water attack on cluster-modeled SiGe (GeH$_{2}$(OH)-SiH$_{3}$) with Ge-Si bond rupture in aqueous solution, 3 additional explicit water molecules, pure water, direct pathway without an adduct; ωB97M-V/SMD//B3LYP-D4 (remark: this method missed its lab check; the change with temperature is unreliable; ωB97M-V's barriers for Ge and SiGe are far above those from measured etch rates); Gibbs energy barrier at 80 °C (largest rise from the reactants or any minimum reached first): 176.6 kJ/mol; log10 of the Eyring rate per bond in s⁻¹ (80 °C, in pure water): -13.3; Gibbs energy barrier at 160 °C (largest rise from the reactants or any minimum reached first): 188.9 kJ/mol; log10 of the Eyring rate per bond in s⁻¹ (160 °C, in pure water): -9.8
the aqueous cleavage of the Si-H bond of SiHF2-H by F⁻, 3 further explicit waters, etchant at 1 mol/L, associative path; ωB97M-V/SMD//B3LYP-D4 (remark: this method missed its lab check; the change with temperature is unreliable); Gibbs energy barrier at 80 °C (largest rise from the reactants or any minimum reached first): 97.6 kJ/mol; log10 of the Eyring rate per bond in s⁻¹ (80 °C, 1 mol/L of etchant): -1.6
cleavage of the Zr–O bond by HF in water for the Zr(OH)$_{2}$F-OZr(OH)$_{3}$ cluster model of ZrO$_{2}$, pathway with the entering group first bound to the metal, at 1 M etchant with 3 more explicit waters; ωB97M-V/SMD//B3LYP-D4 (remark: this method missed its lab check; the change with temperature is unreliable; another path, with a much lower barrier, may be taken instead; the metal has fewer neighbors than in many solids, so may react far more easily than its film; the metal may hold too few waters; ωB97M-V's barriers on metals are below measured ones; forms with a further bridge, which can be much lower, were left out); Gibbs energy barrier at 80 °C (largest rise from the reactants or any minimum reached first): 35.1 kJ/mol; log10 of the Eyring rate per bond in s⁻¹ (80 °C, 1 mol/L of etchant): 7.7
cleavage of the Ga–O bond by HF in water for the GaF$_{2}$(H$_{2}$O)-OGa(OH)$_{2}$(H$_{2}$O) cluster model of Ga$_{2}$O$_{3}$, pathway with the entering group first bound to the metal, at 1 M etchant with 3 more explicit waters; ωB97M-V/SMD//B3LYP-D4 (remark: this method missed its lab check; the change with temperature is unreliable; the metal has fewer neighbors than in many solids, so may react far more easily than its film; the metal may hold too few waters; ωB97M-V's barriers on metals are below measured ones; forms with a further bridge, which can be much lower, were left out); Gibbs energy barrier at 80 °C (largest rise from the reactants or any minimum reached first): 21.1 kJ/mol; log10 of the Eyring rate per bond in s⁻¹ (80 °C, 1 mol/L of etchant): 9.7
the aqueous oxidation of the Si-Ge bond of Si(GeH3)(OH)2-GeH3 (a cluster model of SiGe) by H2O2 with F⁻, 3 further explicit waters, etchant at 1 mol/L, its parts already together, multistep oxidation; ωB97M-V/SMD//B3LYP-D4 (remark: this method missed its lab check; the change with temperature is unreliable; ωB97M-V's barriers for Ge and SiGe are far above those from measured etch rates); Gibbs energy barrier at 80 °C (largest rise from the reactants or any minimum reached first): 58.9 kJ/mol; log10 of the Eyring rate per bond in s⁻¹ (80 °C, 1 mol/L of preassociated etchant): 4.2
the aqueous cleavage of the Si-N bond of Si(OSiH3)(NH2)2-NHSiH3 (a cluster model of silicon oxynitride) by HF with H3O⁺, 3 further explicit waters, etchant at 1 mol/L, its parts already together, associative path; ωB97M-V/SMD//B3LYP-D4 (remark: this method missed its lab check; the change with temperature is unreliable; probably overstates the barrier, as another protonated group would leave first; ωB97M-V's Si-N barriers are far below those from measured etch rates); Gibbs energy barrier at 80 °C (largest rise from the reactants or any minimum reached first): 20.1 kJ/mol; log10 of the Eyring rate per bond in s⁻¹ (80 °C, 1 mol/L of preassociated etchant): 9.9
Ga–N bond cleavage by aqueous HF in [Ga(OH)$_{3}$–NH$_{2}$]⁻ (a cluster model of GaN in alkaline solution), pathway with the entering group first bound to the metal, at 1 M etchant with 3 more explicit waters; ωB97M-V/SMD//B3LYP-D4 (remark: this method missed its lab check; the change with temperature is unreliable; the metal has fewer neighbors than in many solids, so may react far more easily than its film; the metal may hold too few waters; ωB97M-V's barriers on metals are below measured ones); Gibbs energy barrier at 80 °C (largest rise from the reactants or any minimum reached first): 16.9 kJ/mol; log10 of the Eyring rate per bond in s⁻¹ (80 °C, 1 mol/L of etchant): 10.4
wet-chemical oxidation of the Ge-H bond in a Ge(SiH$_{3}$)$_{2}$(OH)-H cluster representing SiGe by aqueous HO$_{2}$⁻, 3 additional explicit water molecules, 1 M etchant, stepwise oxidation; ωB97M-V/SMD//B3LYP-D4 (remark: this method missed its lab check; the change with temperature is unreliable; probably too high, as this functional overestimates saddles with a long O-O bond; ωB97M-V's barriers for Ge and SiGe are far above those from measured etch rates); Gibbs energy barrier at 80 °C (largest rise from the reactants or any minimum reached first): 125.5 kJ/mol; log10 of the Eyring rate per bond in s⁻¹ (80 °C, 1 mol/L of etchant): -5.7
the aqueous cleavage of the Si-O bond of Si(OH)3-OSi(OH)3 (a cluster model of SiO2) by H2PO4⁻, 3 further explicit waters, etchant at 1 mol/L, associative path; ωB97M-V/SMD//B3LYP-D4 (remark: this method missed its lab check; the change with temperature is unreliable); Gibbs energy barrier at 80 °C (largest rise from the reactants or any minimum reached first): 68.2 kJ/mol; log10 of the Eyring rate per bond in s⁻¹ (80 °C, 1 mol/L of etchant): 2.8; Gibbs energy barrier at 160 °C (largest rise from the reactants or any minimum reached first): 86.8 kJ/mol; log10 of the Eyring rate per bond in s⁻¹ (160 °C, 1 mol/L of etchant): 2.5
OH⁻ attack on the germanium model cluster GeH(GeH$_{3}$)$_{2}$-H in water with cleavage of the Ge–H bond, microsolvated by 2 extra waters, 1 mol/L etchant, associative route; ωB97M-V/SMD//B3LYP-D4 (remark: this method missed its lab check; the change with temperature is unreliable; rough, as its top isn't a saddle; ωB97M-V's barriers for Ge and SiGe are far above those from measured etch rates); Gibbs energy barrier at 80 °C (largest rise from the reactants or any minimum reached first): 119.8 kJ/mol; log10 of the Eyring rate per bond in s⁻¹ (80 °C, 1 mol/L of etchant): -4.9
cleavage of the Ti–O bond by HCl in water for the Ti(OH)$_{3}$-OTi(OH)$_{3}$ cluster model of TiO$_{2}$, route starting with metal binding of the new group, in 1 M pre-associated etchant with 3 extra explicit solvent waters; ωB97M-V/SMD//B3LYP-D4 (remark: this method missed its lab check; the change with temperature is unreliable; the metal has fewer neighbors than in many solids, so may react far more easily than its film; the metal may hold too few waters; ωB97M-V's barriers on metals are below measured ones; forms with a further bridge, which can be much lower, were left out); Gibbs energy barrier at 80 °C (largest rise from the reactants or any minimum reached first): 51.3 kJ/mol; log10 of the Eyring rate per bond in s⁻¹ (80 °C, 1 mol/L of preassociated etchant): 5.3
aqueous-phase reaction of F⁻ with Si(SiH$_{3}$)$_{3}$-SiH$_{3}$ (Si cluster model) that breaks the Si-Si bond, 3 more waters included explicitly, 1 mol dm⁻³ etchant, proceeds directly with no adduct; ωB97M-V/SMD//B3LYP-D4 (remark: this method missed its lab check; the change with temperature is unreliable); Gibbs energy barrier at 80 °C (largest rise from the reactants or any minimum reached first): 138.4 kJ/mol; log10 of the Eyring rate per bond in s⁻¹ (80 °C, 1 mol/L of etchant): -7.6
wet-etch step in which HF and H$_{3}$O⁺ in water jointly break the In-N bond of the InN cluster model In(OH)F(H$_{2}$O)-NHIn(OH)$_{2}$(H$_{2}$O), route starting with metal binding of the new group, in 1 M pre-associated etchant with 3 extra explicit solvent waters; ωB97M-V/SMD//B3LYP-D4 (remark: this method missed its lab check; the change with temperature is unreliable; the metal has fewer neighbors than in many solids, so may react far more easily than its film; the metal may hold too few waters; ωB97M-V's barriers on metals are below measured ones; forms with a further bridge, which can be much lower, were left out); Gibbs energy barrier at 80 °C (largest rise from the reactants or any minimum reached first): 83.0 kJ/mol; log10 of the Eyring rate per bond in s⁻¹ (80 °C, 1 mol/L of preassociated etchant): 0.6
the aqueous cleavage of the Y-O bond of YCl2(H2O)-OY(OH)2(H2O) (a cluster model of Y2O3) by HF, 3 further explicit waters, etchant at 1 mol/L, a path on which the metal first binds the new group; ωB97M-V/SMD//B3LYP-D4 (remark: this method missed its lab check; the change with temperature is unreliable; the metal has fewer neighbors than in many solids, so may react far more easily than its film; the metal may hold too few waters; ωB97M-V's barriers on metals are below measured ones; forms with a further bridge, which can be much lower, were left out); Gibbs energy barrier at 80 °C (largest rise from the reactants or any minimum reached first): 46.9 kJ/mol; log10 of the Eyring rate per bond in s⁻¹ (80 °C, 1 mol/L of etchant): 5.9
water attack on cluster-modeled ScN (Sc(OH)$_{2}$(H$_{2}$O)-NHSc(OH)$_{2}$(H$_{2}$O)) with Sc-N bond rupture in aqueous solution, hydrolyzed in pure water, 3 more waters included explicitly; ωB97M-V/SMD//B3LYP-D4 (remark: this method missed its lab check; the change with temperature is unreliable; the metal has fewer neighbors than in many solids, so may react far more easily than its film; the metal may hold too few waters; ωB97M-V's barriers on metals are below measured ones; forms with a further bridge, which can be much lower, were left out); Gibbs energy barrier at 80 °C (largest rise from the reactants or any minimum reached first): 59.1 kJ/mol; log10 of the Eyring rate per bond in s⁻¹ (80 °C, in pure water): 4.1; Gibbs energy barrier at 160 °C (largest rise from the reactants or any minimum reached first): 62.6 kJ/mol; log10 of the Eyring rate per bond in s⁻¹ (160 °C, in pure water): 5.4
the aqueous cleavage of the Zr-N bond of Zr(OH)3-NHZr(OH)3 (a cluster model of the oxidised surface of a nitride of Zr) by OH⁻, 3 further explicit waters, etchant at 1 mol/L, hydrolysis; ωB97M-V/SMD//B3LYP-D4 (remark: this method missed its lab check; the change with temperature is unreliable; rough, as its top isn't a saddle; the metal has fewer neighbors than in many solids, so may react far more easily than its film; the metal may hold too few waters; ωB97M-V's barriers on metals are below measured ones; forms with a further bridge, which can be much lower, were left out); Gibbs energy barrier at 80 °C (largest rise from the reactants or any minimum reached first): 44.5 kJ/mol; log10 of the Eyring rate per bond in s⁻¹ (80 °C, 1 mol/L of etchant): 6.3